{"formula": "monoclinic Cd5HgSe3Te3", "sg": "Pm, #6", "xc": "SevenNet-0 (machine-learned potential)", "V/N [Å³/atom]": 33}